Formula & System & Theory & Remark & Initial-state Ga 1s binding-energy shift (relative to its element's mean in the defect-free film) [eV] & Initial-state Ga 1s binding-energy shift (relative to the same atom without the defect) [eV] \\
\hline
low-density amorphous InGaZnO$_4$ (4.75 g/cm³) & Ga atom (bonded to 4 O; 3.30 Å from the defect) at an O vacancy holding one H (charge -1; as H on metal; the missing O was bonded to 2 In and 1 Zn; nearest metals Zn at 1.8 Å, In at 2.3 Å, In at 2.3 Å, Ga at 3.2 Å and Ga at 3.7 Å) & DFT (r2SCAN) & not checked against measurements; a learned potential made the glass; metals trap two of the electrons, and in HSE06 such forms are almost never as stable as charge +1; without the cell's charged background, about 0.2 eV higher per unit of positive charge; with the core hole its sign may differ & 0.01 & -0.03 \\